{"compound": "Ge1 Li2 S4 Sr1", "space_group": "I4̄2m, no. 121", "system": "+1.6% isotropic strain within the (001) plane", "method": "GLLB-SC", "harmonic average of the effective mass of holes over crystal directions [m_0]": 0.815}
{"compound": "HfZrO4", "space_group": "P21/m", "system": "+2% biaxial strain in the (001) plane, other dimensions held", "method": "DFT (PBEsol)", "remark": "doubtful", "harmonic average of the effective mass of holes over crystal directions [m_0]": 1.237}
{"compound": "InGa₃Al₂As₆ (indium gallium aluminum arsenide)", "space_group": "P3m1, no. 156", "method": "r2SCAN+rVV10", "harmonic average of the effective mass of holes over crystal directions [m_0]": 0.216}
{"compound": "CdMn₂ZnS₄ (cadmium manganese zinc sulfide)", "space_group": "Pm, no. 6", "method": "DFT (PBE)", "remark": "not the ground state", "harmonic average of the effective mass of holes over crystal directions [m_0]": 0.363, "maximum local spin moment [Bohr magnetons]": 4.327}
{"compound": "hematite (Fe₂O₃)", "system": "+4.5% isotropic strain within the (0001) plane", "method": "DFT (PBE)", "remark": "doubtful: the run may have ended in a false, metastable or unconverged electronic or spin state", "harmonic average of the effective mass of holes over crystal directions [m_0]": 1.262, "maximum local spin moment [Bohr magnetons]": 3.697, "experiment": "unstrained Fe2O3 (α, corundum, R-3c): ordered moment = 5 μB (for Fe)"}
{"compound": "Sr₂SnTiO₆ (strontium tin titanium oxide)", "space_group": "Fm3̄m, no. 225", "method": "GLLB-SC", "remark": "doubtful", "harmonic average of the effective mass of holes over crystal directions [m_0]": 1.465}
{"compound": "ScAlN₂ (scandium aluminum nitride)", "space_group": "R3̄m, no. 166", "system": "+0.5% isotropic strain within the (101̄0) plane", "method": "DFT (PBEsol)", "harmonic average of the effective mass of holes over crystal directions [m_0]": 0.485, "elastic strain energy [meV per atom]": 0.701, "mean biaxial stress (tension positive) [GPa]": 2.525}
{"compound": "Ge5SiP6", "space_group": "Cm", "system": "+2.4% uniaxial strain along [100], other dimensions held", "method": "PBE+D3(BJ)", "remark": "doubtful: the gap is so narrow that the bands may be inverted", "harmonic average of the effective mass of holes over crystal directions [m_0]": 0.281}
{"compound": "Ge4 S1 Se3", "space_group": "Pm, no. 6", "method": "vdW-DF2", "remark": "doubtful", "harmonic average of the effective mass of holes over crystal directions [m_0]": 0.785}
{"compound": "In₃AlN₄ (indium aluminum nitride)", "space_group": "Pm, no. 6", "system": "uniaxially strained by +2% along [100], zero transverse strain", "method": "DFT (PBEsol)", "remark": "doubtful: the gap is so narrow that the bands may be inverted", "harmonic average of the effective mass of holes over crystal directions [m_0]": 0.114}
{"compound": "B3 Ga2 N4 P1", "space_group": "Imm2, no. 44", "method": "DFT (r2SCAN)", "harmonic average of the effective mass of holes over crystal directions [m_0]": 0.394}
{"compound": "Ga₆ScInN₈ (gallium scandium indium nitride)", "space_group": "R3̄m, no. 166", "method": "DFT (PBE)", "harmonic average of the effective mass of holes over crystal directions [m_0]": 0.671}
{"compound": "H1 O1 Rb1", "space_group": "Cmcm, no. 63", "method": "TPSS", "remark": "doubtful: it relaxed to a cell whose proportions differ from the given one's by over 8%", "harmonic average of the effective mass of holes over crystal directions [m_0]": 2.174}
{"compound": "Na2H2OSe", "space_group": "Pm", "system": "at 12 GPa", "method": "DFT (PBE)", "harmonic average of the effective mass of holes over crystal directions [m_0]": 0.693}
{"compound": "In₂GaAlO₆ (indium gallium aluminum oxide)", "space_group": "Cm, no. 8", "method": "optB88-vdW", "remark": "doubtful: the differences between the cells may be largely numerical noise or rounding", "harmonic average of the effective mass of holes over crystal directions [m_0]": 8.001}
{"compound": "Ba2 F12 Ge1 Pb1", "space_group": "C2/m, no. 12", "method": "SCAN", "harmonic average of the effective mass of holes over crystal directions [m_0]": 3.284}
{"compound": "Ge1 O4 Si1", "space_group": "C2, no. 5", "system": "ε_[100] = +1.5%, uniaxial", "method": "DFT (PBE)", "remark": "doubtful", "harmonic average of the effective mass of holes over crystal directions [m_0]": 4.444}
{"compound": "Al1 As3 Ga6 P4", "space_group": "R3m, no. 160", "method": "DFT (PBEsol)", "harmonic average of the effective mass of holes over crystal directions [m_0]": 0.182}
{"compound": "LiCdF3", "space_group": "Pm-3m", "method": "DFT (LDA)", "harmonic average of the effective mass of holes over crystal directions [m_0]": 2.056, "shear modulus (VRH average) [GPa]": 53.29, "polycrystalline Young's modulus (Hill) [GPa]": 139.4, "single-crystal elastic constant C11 [GPa]": 221.6, "single-crystal elastic constant C12 [GPa]": 70.86}
{"compound": "KLuS₂ (potassium lutetium sulfide)", "space_group": "R3̄m, no. 166", "method": "revPBE+D3(BJ)", "harmonic average of the effective mass of holes over crystal directions [m_0]": 0.509}
{"compound": "Al4 As2 P1 Sb1", "space_group": "Cm, no. 8", "method": "DFT (PBE)", "harmonic average of the effective mass of holes over crystal directions [m_0]": 0.234}
{"compound": "BiSb3Se2Te4", "space_group": "Cm", "system": "+1.6% biaxial strain in the (001) plane, other dimensions held", "method": "DFT (PBEsol)", "remark": "doubtful: the gap is so narrow that the bands may be inverted", "harmonic average of the effective mass of holes over crystal directions [m_0]": 0.156}
{"compound": "AlIn₃O₆ (aluminum indium oxide)", "space_group": "R3, no. 146", "system": "-3% isotropic strain within the (101̄0) plane", "method": "DFT (PBE)", "remark": "doubtful", "harmonic average of the effective mass of holes over crystal directions [m_0]": 1.980}
{"compound": "AuScSn2O6", "space_group": "Pmm2", "system": "at 2.5 GPa", "method": "DFT (PBEsol)", "remark": "doubtful", "harmonic average of the effective mass of holes over crystal directions [m_0]": 2.069}
{"compound": "KLiHfN₂ (potassium lithium hafnium nitride)", "space_group": "P4̄m2, no. 115", "method": "DFT (PBE)", "harmonic average of the effective mass of holes over crystal directions [m_0]": 1.125}
{"compound": "Ge1 Hf1 N8 Si2 Sn2", "space_group": "Pm, no. 6", "system": "+0.8% isotropic strain within the (001) plane", "method": "DFT (LDA)", "remark": "doubtful", "harmonic average of the effective mass of holes over crystal directions [m_0]": 1.376}
{"compound": "BaSrTi₂O₆ (barium strontium titanium oxide)", "space_group": "Amm2, no. 38", "system": "keeping the BaCaTi₂O₆ lattice", "method": "RPBE", "remark": "doubtful", "harmonic average of the effective mass of holes over crystal directions [m_0]": 1.520}
{"compound": "ScInSnSiO7", "space_group": "P1", "method": "DFT (LDA)", "harmonic average of the effective mass of holes over crystal directions [m_0]": 3.176}
{"compound": "demicheleite-(Br) (BiSBr)", "method": "revPBE+D3(BJ)", "harmonic average of the effective mass of holes over crystal directions [m_0]": 0.905}
{"compound": "Sr2Hf2O5Te", "space_group": "I422", "system": "at 2 GPa", "method": "DFT (PBEsol)", "harmonic average of the effective mass of holes over crystal directions [m_0]": 0.340}
{"compound": "Mo2SSe3", "space_group": "Imm2", "method": "DFT (r2SCAN)", "harmonic average of the effective mass of holes over crystal directions [m_0]": 0.862}
{"compound": "In1 Na5 S2 Se2", "space_group": "P2₁, no. 4", "system": "ε_[001] = -0.5%, uniaxial", "method": "DFT (PBEsol)", "harmonic average of the effective mass of holes over crystal directions [m_0]": 0.553, "elastic strain energy [meV per atom]": 0.041, "longitudinal stress in uniaxial tension (+) or compression (−) [GPa]": -0.107}